According to DFT-r2SCAN, LaY2Au2 in P4/mbm, No. 127 has a shortest Au–Au distance of 3.01 Å, a closest Y–Au contact distance of 3.08 Å and a closest La–Au contact distance of 3.23 Å.

At the DFT-r2SCAN level, K2PbIn2O6 in C2/m, No. 12 shows a closest Pb–O contact distance of 2.19 Å, a closest In–O contact distance of 2.20 Å and a closest K–O contact distance of 2.74 Å.

At the DFT-r2SCAN level, LiAmTiO4 in P4/nmm shows a closest Ti–O contact distance of 1.78 Å, a closest Li–O contact distance of 2.00 Å and a closest Am–O contact distance of 2.31 Å.

According to DFT-r2SCAN, Mg3Si2 in P4_32_12, No. 96 has a shortest Si–Si distance of 2.41 Å and a closest Mg–Si contact distance of 2.73 Å.